First-principles data

With MACE-MPA-0 (machine-learned potential), we obtain for BeCd2S2Se2Zn (Pm) a shear modulus (Hill average) of 22.98 GPa, a Young's modulus (Hill average) of 60.78 GPa, a highest zone-centre vibration of the computed cell of 480.7 cm⁻¹, a Poisson's ratio (Hill average) of 0.322, a longitudinal speed of sound in a polycrystal of 4.332 km/s and a transverse speed of sound in a polycrystal of 2.219 km/s. Calculations on Hf4Pt4Zn3Hg (P-1) with MACE-MPA-0 (machine-learned potential) yield a shear modulus (Hill average) of 57.21 GPa, a Young's modulus (Hill average) of 154.1 GPa, a highest zone-centre vibration of the computed cell of 212.3 cm⁻¹, a Poisson's ratio (Hill average) of 0.346, a longitudinal speed of sound in a polycrystal of 4.056 km/s and a transverse speed of sound in a polycrystal of 1.967 km/s.